DFT results

(111)B-oriented GaAs with a clean 2×2 surface, neutral S atom on As's site, 1.66 nm² cell; HSE06-D3(BJ)//r2SCAN+rVV10 (remark: r2SCAN+rVV10 missed its lab check; includes a rearrangement of the surface; its electronic state is in doubt); segregation energy, E(atomic layer 3) − E(atomic layer 5) -0.26 eV